Computed values

Formula & Symmetry & System & Method & Remark & Result \\
\hline
V2Ta2Si4Sb3P & I4mm, tetragonal & - & DFT (PBEsol) & - & mean atomic volume 16.3 A^3/atom \\
TiSiC2 & P-4m2, tetragonal & - & r2SCAN meta-GGA & - & mean atomic volume 11.8 A^3/atom \\
SnGeP2 & I-42d & - & HSE06 hybrid DFT & - & lowest q = 0 optical phonon frequency ν_opt (minus sign if imaginary) 55.98 cm⁻¹ \\
GaCuGe & F-43m, cubic & - & HSE06 hybrid DFT & without LO-TO splitting & highest phonon wavenumber at q = 0 (without LO–TO splitting) 186 cm⁻¹ \\
BiLaLi2Se2S2 & P2/m, monoclinic & - & PET-MAD-S 1.6+D3(BJ) (machine-learned potential) & - & Voigt–Reuss–Hill shear modulus 24.60 GPa; Hill Young's modulus EH 62.77 GPa; maximum zone-centre vibrational frequency of the computational cell 291.2 cm⁻¹; polycrystalline Poisson's ratio ν (Hill average) 0.276; vL (polycrystal) 3.889 km s⁻¹; polycrystalline shear wave velocity 2.163 km s⁻¹ \\
V2TaHfGe2 & P4mm, tetragonal & - & PET-OMAD-S (machine-learned potential) & - & single-crystal elastic constant C11 200.2 GPa; single-crystal elastic constant C12 201.4 GPa; single-crystal elastic constant C13 101.9 GPa; single-crystal elastic constant C33 329.6 GPa; single-crystal elastic constant C44 83.58 GPa \\
GaPdYLa & Amm2, orthorhombic & - & DFT (PBEsol) & - & intrinsic resistivity at 300 K 84.3 micro-ohm cm \\
WZrTiN3 & P-6, hexagonal & - & r2SCAN meta-GGA & - & intrinsic resistivity at 300 K 43.2 micro-ohm cm \\
ZrRu & R-3m, rhombohedral & - & DFT (PBEsol) & - & polycrystalline shear wave velocity 3.016 km s⁻¹; elastic Debye temperature θD 391.5 K \\
Ga2ZrLuLa & I-4m2, tetragonal & under 4 GPa pressure & r2SCAN meta-GGA & without LO-TO splitting & highest phonon wavenumber at q = 0 (without LO–TO splitting) 231 cm⁻¹ \\
MnRb2CsO4 & I-4, tetragonal & - & HISS & doubtful & reciprocal of the direction-averaged inverse hole effective mass 4.474 mₑ \\
SnCu3 & P63/mmc, hexagonal & shear strain of +1.5% between the [1-100] and [11-20] directions & r2SCAN meta-GGA & - & lowest q = 0 optical phonon frequency ν_opt (minus sign if imaginary) 85.57 cm⁻¹ \\